DFT results

1. the aqueous oxidation of the Si-Si bond of Si(SiH3)F2-SiH3 (a cluster model of silicon) by ClO⁻, 3 further explicit waters, etchant at 1 mol/L, multistep oxidation: ωB97M-V/C-PCM//B3LYP-D4 (remark: this method missed its lab check; rough, as its top isn't a saddle) ΔG‡ at 25 °C (maximum rise in G from the reactants or any prior on- or off-path minimum) 45.2 kJ/mol, log₁₀(k_TST/s⁻¹) per bond (25 °C, [etchant] = 1 M) 4.9
2. Si-N cleavage reaction in the SiN_x wet etch by aqueous HCl (model cluster Si(NH2)3-NHSiH3), +3 explicit H2O, [preassociated etchant] = 1 M, direct path, no adduct, not the lowest found: DLPNO-CCSD(T)/CBS//B3LYP-D4 plus ωB97M-V/SMD solvation (remark: this method missed its lab check; ωB97M-V's Si-N barriers are far below those from measured etch rates) ΔG‡(25 °C, largest rise from reactants or any earlier minimum) 139.9 kJ/mol
3. aqueous Si(OH)3-CH2SiH3 + H3O⁺ acid hydrolysis reaction (Si–C cleavage, cluster model of SiC or SiCO), with 2 extra explicit water molecules and 1 M etchant, via a direct route with no adduct, other than the lowest route identified: ωB97M-V/C-PCM//B3LYP-D4 (remark: this method missed its lab check; probably too high, as the hydronium must stay beside the bond) ΔG‡(25 °C, largest rise from reactants or any earlier minimum) 145.1 kJ/mol
4. the aqueous cleavage of the Si-O bond of Si(OH)3-OSiH3 (a cluster model of SiO2) by HF, no further explicit waters, etchant at 1 mol/L, an alternative to the lowest path found, associative path: r2SCAN-D4/SMD//B3LYP-D4 (remark: this method missed its lab check) ΔG‡(25 °C, largest rise from reactants or any earlier minimum) 89.9 kJ/mol
5. aqueous cleavage of the Si-N bond of Si(OSi(OH)3)(OH)2-NHSiH3 (a cluster model of nitride with silica on it) by H3PO4, explicit solvation by 3 further H2O, 1 mol dm⁻³ etchant, by an associative mechanism: LC-ωPBE-D3(BJ)/SMD//B3LYP-D4 (remark: this method missed its lab check; ωB97M-V's Si-N barriers are far below those from measured etch rates) ΔG‡(25 °C, largest rise from reactants or any earlier minimum) 28.6 kJ/mol, log₁₀(k_TST/s⁻¹) per bond (25 °C, [etchant] = 1 M) 7.8
6. Si–O bond cleavage by H3PO4 in the low-k organosilicate cluster model Si(CH3)(OH)2-OH in aqueous solution, explicit solvation by 3 further H2O, 1 mol dm⁻³ etchant, by an associative mechanism: r2SCAN-D4/SMD//B3LYP-D4 (remark: this method missed its lab check) ΔG‡(25 °C, largest rise from reactants or any earlier minimum) 65.5 kJ/mol, log₁₀(k_TST/s⁻¹) per bond (25 °C, [etchant] = 1 M) 1.3
7. reaction of [B(OH)3-OH]⁻ with HF in water that breaks the B-O bond of the anion, dissociative mechanism, 3 additional explicit waters, etchant concentration 1 mol/L: LC-ωPBE-D3(BJ)/SMD//B3LYP-D4 (remark: this method missed its lab check) ΔG‡(25 °C, largest rise from reactants or any earlier minimum) 29.1 kJ/mol, log₁₀(k_TST/s⁻¹) per bond (25 °C, [etchant] = 1 M) 7.7
8. the aqueous cleavage of the Ge-Si bond of GeH3-SiH3 (a cluster model of SiGe) by HF, 3 further explicit waters, etchant at 1 mol/L, direct path with no adduct: PBE0-D3(BJ)/SMD//B3LYP-D4 (remark: this method missed its lab check; ωB97M-V's barriers for Ge and SiGe are far above those from measured etch rates) ΔG‡(25 °C, largest rise from reactants or any earlier minimum) 168.1 kJ/mol, log₁₀(k_TST/s⁻¹) per bond (25 °C, [etchant] = 1 M) -16.7
9. H3PO4-induced splitting of Zr(OH)3-OZr(OH)3 (ZrO2 model cluster) at its Zr–O bond under aqueous conditions, 1 M etchant, 3 more waters treated explicitly, bond from the metal to the incoming group forms first: r2SCAN-D4/SMD//B3LYP-D4 (remark: this method missed its lab check; the metal has fewer neighbors than in many solids, so may react far more easily than its film; the metal may hold too few waters; ωB97M-V's barriers on metals are below measured ones; forms with a further bridge, which can be much lower, were left out) ΔG‡(25 °C, largest rise from reactants or any earlier minimum) 61.9 kJ/mol, log₁₀(k_TST/s⁻¹) per bond (25 °C, [etchant] = 1 M) 2.0
10. Si-Si oxidation in Si(SiH3)(SnH3)(OH)-SiH3 (SiGeSn model cluster) by H2O2(aq), 3 extra explicit waters, c(etchant) = 1 mol/L, oxidation in one step: ωB97M-V/SMD//B3LYP-D4 (remark: this method missed its lab check; a lower path may exist; probably too high, as this functional overestimates saddles with a long O-O bond) ΔG‡(25 °C, largest rise from reactants or any earlier minimum) 140.0 kJ/mol, log₁₀(k_TST/s⁻¹) per bond (25 °C, [etchant] = 1 M) -11.7, base-10 logarithm of the second-order rate constant per bond in L/(mol·s) from the Eyring equation at 25 °C and infinite dilution -11.7
11. aqueous GeH2(SiH3)-OH + HF2⁻ reaction (Ge–O cleavage, SiGe cluster model), extra explicit waters: 3, etchant: 1 M, mechanism: associative, path: alternative to the lowest found: ωB97M-V/SMD//B3LYP-D4 (remark: this method missed its lab check; rough, as a constrained structure stands in for a saddle) ΔG‡(25 °C, largest rise from reactants or any earlier minimum) 55.5 kJ/mol
12. aqueous-phase scission by HF of the silicon–oxygen bond in Si(OH)3-OPO(OH)2 (a cluster representing phosphorus-doped silica glass), extra explicit waters: 3, etchant: 1 M, mechanism: associative, path: alternative to the lowest found: r2SCAN-D4/SMD//B3LYP-D4 (remark: this method missed its lab check) ΔG‡(25 °C, largest rise from reactants or any earlier minimum) 40.7 kJ/mol
13. wet-etch step in which aqueous OH⁻ breaks the Si-H bond of the silicon model cluster SiH2(SiH3)-H, extra explicit waters: 3, etchant: 1 M, mechanism: associative, path: alternative to the lowest found: PBE0-D3(BJ)/SMD//B3LYP-D4 (remark: this method missed its lab check) ΔG‡(25 °C, largest rise from reactants or any earlier minimum) 76.6 kJ/mol
14. aqueous Ge(GeH3)3–H + F⁻ reaction (Ge–H scission, cluster model of germanium), direct reaction in 1 M etchant without forming an adduct, 3 extra explicit solvent waters: ωB97M-V/SMD//B3LYP-D4 (remark: this method missed its lab check; ωB97M-V's barriers for Ge and SiGe are far above those from measured etch rates) ΔG‡(25 °C, largest rise from reactants or any earlier minimum) 178.2 kJ/mol, log₁₀(k_TST/s⁻¹) per bond (25 °C, [etchant] = 1 M) -18.4, base-10 logarithm of the second-order rate constant per bond in L/(mol·s) from the Eyring equation at 25 °C and infinite dilution -18.4
15. aqueous cleavage of the B-O bond of B(OH)2-OPO(OH)2 (a cluster model of borophosphosilicate glass) by HF2⁻, explicit solvation by 3 further H2O, 1 mol dm⁻³ etchant, by an associative mechanism: r2SCAN-D4/SMD//B3LYP-D4 (remark: this method missed its lab check) ΔG‡(25 °C, largest rise from reactants or any earlier minimum) 31.8 kJ/mol, log₁₀(k_TST/s⁻¹) per bond (25 °C, [etchant] = 1 M) 7.2
16. F⁻-induced Nb–O bond scission in the Nb2O5 model cluster NbO(OH)2-ONbO(OH)2 in water, 1 M etchant, 3 more waters treated explicitly, bond from the metal to the incoming group forms first: LC-ωPBE-D3(BJ)/SMD//B3LYP-D4 (remark: this method missed its lab check; the metal has fewer neighbors than in many solids, so may react far more easily than its film; the metal may hold too few waters; ωB97M-V's barriers on metals are below measured ones; forms with a further bridge, which can be much lower, were left out) ΔG‡(25 °C, largest rise from reactants or any earlier minimum) 50.9 kJ/mol, log₁₀(k_TST/s⁻¹) per bond (25 °C, [etchant] = 1 M) 3.9
17. aqueous cleavage of the Si-O bond of Si(OSi(OH)3)F2-OSi(OH)3 (a cluster model of SiO2) by H3PO4, explicit solvation by 3 further H2O, 1 mol dm⁻³ etchant, by an associative mechanism: PBE0-D3(BJ)/SMD//B3LYP-D4 (remark: this method missed its lab check) ΔG‡(25 °C, largest rise from reactants or any earlier minimum) 41.7 kJ/mol, log₁₀(k_TST/s⁻¹) per bond (25 °C, [etchant] = 1 M) 5.5
18. neutral Si–O bond hydrolysis in Si(OH)3–OSiH3 (SiO2 cluster model) in water, extra explicit H2O: 3, medium: pure water, mechanism: associative: DLPNO-CCSD(T)/CBS//B3LYP-D4 plus ωB97M-V/SMD solvation (remark: this method missed its lab check) ΔG‡(25 °C, largest rise from reactants or any earlier minimum) 95.3 kJ/mol, decadic logarithm of the Eyring–Polanyi rate per bond in s⁻¹ at 25 °C in neat water -3.9
19. aqueous cleavage of the Si-O bond of SiF3-OSO2OH (a cluster model of SiO2 in sulfuric acid) by HF2⁻, extra explicit waters: 3, etchant: 1 M, mechanism: associative, path: alternative to the lowest found: ωB97M-V/SMD//B3LYP-D4 (remark: this method missed its lab check; rough, as a constrained structure stands in for a saddle) ΔG‡(25 °C, largest rise from reactants or any earlier minimum) 25.7 kJ/mol
20. the aqueous cleavage of the Ga-Sb bond of Ga(OH)2(H2O)-SbH2 (a cluster model of GaSb) by H3PO4, 3 further explicit waters, etchant at 1 mol/L, a path on which the metal first binds the new group: PBE0-D3(BJ)/SMD//B3LYP-D4 (remark: this method missed its lab check; the metal has fewer neighbors than in many solids, so may react far more easily than its film; the metal may hold too few waters; ωB97M-V's barriers on metals are below measured ones) ΔG‡(25 °C, largest rise from reactants or any earlier minimum) 82.7 kJ/mol, log₁₀(k_TST/s⁻¹) per bond (25 °C, [etchant] = 1 M) -1.7
21. aqueous cleavage of the Ti-N bond of Ti(OOH)(OH)2-NHTi(OH)3 (a cluster model of titanium nitride in peroxide) by HO2⁻ (keeping its O-O bond), 1 M etchant, 3 more waters treated explicitly, bond from the metal to the incoming group forms first: ωB97M-V/SMD//B3LYP-D4 (remark: this method missed its lab check; the metal has fewer neighbors than in many solids, so may react far more easily than its film; the metal may hold too few waters; ωB97M-V's barriers on metals are below measured ones; forms with a further bridge, which can be much lower, were left out) ΔG‡(25 °C, largest rise from reactants or any earlier minimum) 28.9 kJ/mol, log₁₀(k_TST/s⁻¹) per bond (25 °C, [etchant] = 1 M) 7.7
22. the aqueous cleavage of the Si-Br bond of Si(SiH3)3-Br (a cluster model of silicon after a halogen's etch) by water (helped by F⁻), 3 further explicit waters, etchant at 1 mol/L, an alternative to the lowest path found, direct path with no adduct: r2SCAN-D4/SMD//B3LYP-D4 (remark: this method missed its lab check; rough, as a constrained structure stands in for a saddle) ΔG‡(25 °C, largest rise from reactants or any earlier minimum) 31.2 kJ/mol
23. the aqueous cleavage of the Ga-O bond of Ga(OH)2(H2O)-OSn(OH)3 (a cluster model of an oxide of In, Ga, Zn or Sn, such as IGZO or ITO) by HF with H3O⁺, 3 further explicit waters, etchant at 1 mol/L, its parts already together, a path on which the metal first binds the new group: ωB97M-V/SMD//B3LYP-D4 (remark: this method missed its lab check; the metal has fewer neighbors than in many solids, so may react far more easily than its film; the metal may hold too few waters; ωB97M-V's barriers on metals are below measured ones; forms with a further bridge, which can be much lower, were left out) ΔG‡(25 °C, largest rise from reactants or any earlier minimum) 27.1 kJ/mol, log10 of the reaction rate per bond in 1/s from the Eyring equation at 25 °C with the preassociated etchant complex at 1 M 8.1
24. HF-induced splitting of GeH2(OH)-SGeH3 (GeS2 model cluster) at its Ge–S bond under aqueous conditions, extra explicit waters: 3, etchant: 1 M, mechanism: associative, path: alternative to the lowest found: PBE0-D3(BJ)/SMD//B3LYP-D4 (remark: this method missed its lab check) ΔG‡(25 °C, largest rise from reactants or any earlier minimum) 69.6 kJ/mol
25. aqueous GeH(SiH3)F-SiH3 + OH⁻ reaction (Ge–Si cleavage, SiGe cluster model), explicit solvation by 3 further H2O, 1 mol dm⁻³ etchant, by an associative mechanism: ωB97M-V/C-PCM//B3LYP-D4 (remark: this method missed its lab check; rough, as its top isn't a saddle; a lower path may exist; ωB97M-V's barriers for Ge and SiGe are far above those from measured etch rates) ΔG‡(25 °C, largest rise from reactants or any earlier minimum) 153.2 kJ/mol, log₁₀(k_TST/s⁻¹) per bond (25 °C, [etchant] = 1 M) -14.0
26. combined attack of HF(aq) and H3O⁺(aq) that cleaves the Si–N bond in silicon nitride modeled as the cluster Si(NH2)2(OH)-NH2, extra explicit H2O: 3, etchant: 1 mol/L, preassociated, mechanism: associative, path: alternative to lowest found: PBE0-D3(BJ)/SMD//B3LYP-D4 (remark: this method missed its lab check; ωB97M-V's Si-N barriers are far below those from measured etch rates) ΔG‡(25 °C, largest rise from reactants or any earlier minimum) 63.7 kJ/mol
27. aqueous Si(CH2SiH3)2(OH)-CH2SiH3 + H3O⁺ acid hydrolysis reaction (Si–C cleavage, cluster model of SiC or SiCO), dissociative mechanism, 3 additional explicit waters, etchant concentration 1 mol/L: ωB97M-V/C-PCM//B3LYP-D4 (remark: this method missed its lab check; probably too high, as the hydronium must stay beside the bond) ΔG‡(25 °C, largest rise from reactants or any earlier minimum) 154.0 kJ/mol, log₁₀(k_TST/s⁻¹) per bond (25 °C, [etchant] = 1 M) -14.2
28. the aqueous cleavage of the Ge-H bond of Ge(SiH3)F2-H (a cluster model of SiGe) by OH⁻, 3 further explicit waters, etchant at 1 mol/L, an alternative to the lowest path found, associative path: PBE0-D3(BJ)/SMD//B3LYP-D4 (remark: this method missed its lab check; rough, as a constrained structure stands in for a saddle; ωB97M-V's barriers for Ge and SiGe are far above those from measured etch rates) ΔG‡(25 °C, largest rise from reactants or any earlier minimum) 122.8 kJ/mol
29. aqueous cleavage of the Sn-O bond of Sn(OH)3-OSn(OH)2CH3 (a cluster model of a tin-oxo resist) by acid hydrolysis with H3O⁺, hydrolysis in 1 M etchant with 3 extra explicit solvent waters: ωB97M-V/C-PCM//B3LYP-D4 (remark: this method missed its lab check; the metal has fewer neighbors than in many solids, so may react far more easily than its film; the metal may hold too few waters; ωB97M-V's barriers on metals are below measured ones; forms with a further bridge, which can be much lower, were left out) ΔG‡(25 °C, largest rise from reactants or any earlier minimum) 60.3 kJ/mol, log₁₀(k_TST/s⁻¹) per bond (25 °C, [etchant] = 1 M) 2.2
30. H3PO4-promoted Si–N hydrolysis of the silicon nitride model cluster Si(NH2)F2-N(SiH3)2 in water, extra explicit waters: 3, etchant: 1 M, mechanism: associative, path: alternative to the lowest found: r2SCAN-D4/SMD//B3LYP-D4 (remark: this method missed its lab check; ωB97M-V's Si-N barriers are far below those from measured etch rates) ΔG‡(25 °C, largest rise from reactants or any earlier minimum) 52.7 kJ/mol
31. nucleophilic cleavage of the Si–O bond of Si(OH)3–OSn(OH)3, a molecular model of tin silicate, by the F⁻ ion in water, extra explicit waters: 3, etchant: 1 M, mechanism: associative, path: alternative to the lowest found: LC-ωPBE-D3(BJ)/SMD//B3LYP-D4 (remark: this method missed its lab check; the metal has fewer neighbors than in many solids, so may react far more easily than its film; the metal may hold too few waters; forms with a further bridge, which can be much lower, were left out) ΔG‡(25 °C, largest rise from reactants or any earlier minimum) 75.5 kJ/mol
32. Si-N cleavage reaction in the SiN_x wet etch by aqueous H3PO4 (model cluster Si(OH)3-NH2), explicit solvation by 3 further H2O, 1 mol dm⁻³ etchant, by an associative mechanism: ωB97M-V/SMD//B3LYP-D4 (remark: this method missed its lab check; ωB97M-V's Si-N barriers are far below those from measured etch rates) ΔG‡(25 °C, largest rise from reactants or any earlier minimum) 26.3 kJ/mol, log₁₀(k_TST/s⁻¹) per bond (25 °C, [etchant] = 1 M) 8.2